crystal, symmetry, method, remark, alloy formation enthalpy from the Cm parent compounds InAlO3 and ScAlO3 [meV per atom]
ScInAl2O6, Cm, r²SCAN, doubtful: it includes the strain energy of another functional's geometry, 28.25